Formula	System	Functional	Rise of the Ti (at 6.19 fs) [Å]	Rise of the Ti (at 12.76 fs) [Å]	Rise of the Ti (at 18.77 fs) [Å]	Rise of the Ti (at 27.25 fs) [Å]	Rise of the Ti (at 37.78 fs) [Å]	Rise of the Ti (at 48.25 fs) [Å]
TiN (100) (bare starting surface, added oxygen coverage 8.4 nm⁻²)	recoil ejection of Ti from the surface, kick along the outward normal to Ti, 1 Ti-N and 4 Ti-O bonds to the surface, 0.25 Å below the highest atom, 0.71 nm² cell at 0 K, one trajectory at 19.31 eV recoil	r2SCAN molecular dynamics	0.54	1.08	1.52	2.05	2.58	3.02